Crystal & Symmetry & System & experimental value & Functional & E$_{vac}$ − E$_F$ [eV] \\
\hline
PtPdNi2 & R3m & (11-20) surface, 8.0 Å film & - & r2SCAN & 4.72 \\
ScHf$_2$Zn$_9$ intermetallic & C2/m, no. 12 & (100) face, 4.2 Å film & - & HSE06 & 4.10 \\
AgCu$_3$ intermetallic & P4/mmm, no. 123 & (110) face, 11.4 Å film & - & LDA & 4.73 \\
tantalum tungsten nitride TaWN$_2$ & P3m1, no. 156 & (11-20) face, 4.5 Å film & - & HSE03 & 3.61 \\
ordered Ba$_{0.5}$Sr$_{0.25}$Ca$_{0.25}$ & F-43m, no. 216 & (110) face, 9.9 Å film & - & HSE06 & 2.47 \\
BaRh$_2$In intermetallic & R-3m, no. 166 & (11-20) face, 4.6 Å film & - & HSE06 & 3.53 \\
Fe$_2$Zr$_2$CSi$_2$ & C2/m, no. 12 & (100) face, 4.0 Å film & - & PBEsol & 4.13 \\
Sc2InN & - & (10-10) film, about 14 Å thick (on the ordered crystal's own axes), with Tl for the outermost In & - & LDA & 3.28 \\
BaCa2Mg & P4/mmm & (110) surface, 11.1 Å film & - & MS-PBEl & 2.51 \\
Ca$_4$PtAu intermetallic & C2/c, no. 15 & (001) face, 10.9 Å film & - & r2SCAN & 2.91 \\
HfZrN2 & Pmmn & (100) surface, 14.1 Å film & - & PBEsol & 3.86 \\
MgLa$_2$Cu$_2$ intermetallic & P4/mbm, no. 127 & (101) face, 5.2 Å film & - & optPBE-vdW & 2.96 \\
Ti$_2$NbRu$_3$ intermetallic & P4/mmm, no. 123 & (101) face, 8.7 Å film & - & r2SCAN & 3.81 \\
dihafnium selenide & - & film with its surfaces parallel to the (0001) planes, about 12 Å thick, with Zr for the outermost Hf & - & PBEsol & 4.27 \\
ScMo5 & Cmmm & (100) surface, 11.1 Å film & - & optPBE-vdW & 4.51 \\
hR6-calcium disilicide & - & (11-20) face, 3.9 Å film & - & mBEEF & 3.79 \\
chromium manganese selenide CrMnSe$_4$ & P2/m, no. 10 & ultrathin sheet, 1 layer & - & r2SCAN & 5.83 \\
InNiBi & F-43m & (110) surface, 4.5 Å film & - & LDA & 4.12 \\
Ni$_3$Cu intermetallic & P4/mmm, no. 123 & (110) face, 5.2 Å film & - & PBEsol & 5.01 \\
calcium copper oxide Ca$_2$Cu$_3$O$_5$ & Cmmm, no. 65 & (100) face, 3.8 Å film & - & HSE06 & 4.73 \\
Rh3Pt & P63/mmc & (0001) surface, 6.6 Å film & - & TASK & 4.93 \\
Y$_4$PdCu$_2$Zn intermetallic & - & film with its surfaces parallel to the (11-20) planes, about 7 Å thick ({110} on the underlying cubic axes), with Au for the outermost Cu & - & LDA & 3.02 \\
Pd$_4$Al intermetallic & P2$_1$3, no. 198 & (001) face, 9.9 Å film & - & MS-B86bl & 4.45 \\
AgCuZn$_2$ intermetallic & R-3m, no. 166 & (11-20) face, 8.2 Å film & - & r2SCAN & 4.03 \\
Nb3B4 & Immm & (100) surface, 7.8 Å film & Nb3B4 (Immm): work function 3.89 eV (298 K) & MS0 & 3.93 \\
Ta11Ru & Immm & (001) surface, 13.7 Å film & - & HSE06 & 4.94 \\
rubidium sodium mercury fluoride Rb$_2$NaHgF$_6$ & I4/m, no. 87 & (100) face, 6.1 Å film & - & vdW-DF3-opt2 & 7.33 \\
Sc$_5$As$_4$Se & Immm, no. 71 & (010) face, 8.1 Å film & - & HSE06 & 3.56 \\
palladium gold tin antimonide PdAuSnSb & - & film with its surfaces parallel to the (11-20) planes, about 8 Å thick & - & optB88-vdW & 4.75 \\
HoSI & Pmmn, no. 59 & ultrathin sheet, 1 layer & - & optPBE-vdW & 6.44 \\
dinickel silicide & Pmmn, no. 59 & (010) face, 3.8 Å film & Ni2Si (Pnma): work function 4.9 eV & PBEsol & 5.04 \\
TaCoNiAl & F-43m & (110) surface, 8.3 Å film & - & LDA & 4.68 \\